Simulation summary

CeB2C2 (P4/mbm, no. 127) by r²SCAN+rVV10 -> net magnetization 0.2 μ_B/atom
pyrochlore lutetium titanate by r²SCAN -> net magnetization 0.0 μ_B/atom
ZrIrSn (P-62m, no. 189) by r²SCAN -> net magnetization 0.0 μ_B/atom
Sc4HgSi4 (Pmmn, no. 59) by r²SCAN -> net magnetization 0.0 μ_B/atom
rubidium aluminum molybdate (R-3, no. 148) by r²SCAN -> net magnetization 0.0 μ_B/atom
Lu2PdAg (Fm-3m, no. 225) by GGA-PBEsol -> net magnetization 0.0 μ_B/atom
rubidium zirconate (Cmcm, no. 63) by r²SCAN -> net magnetization 0.0 μ_B/atom
MgPt3B (P4mm, no. 99) by r²SCAN -> net magnetization 0.0 μ_B/atom